First-principles data

Si: the Si(001) surface with 2 Cl and 2 Ge added, structure 5f7779
functional: PBEsol
ΔE vs. initial structure: -0.48 eV

HfO2: polar orthorhombic HfO2 with 2 Si and 2 H added, and 2 Hf removed, structure 7560b3
functional: PBEsol
ΔE vs. initial structure: -2.40 eV